First-principles data

At the DFT-HSE06 level, a neutral vacant nitrogen site (Va_N) in Ga2AlBN4 in P-42m (32-atom simulation cell) shows a maximum host-atom displacement of 0.254 angstrom.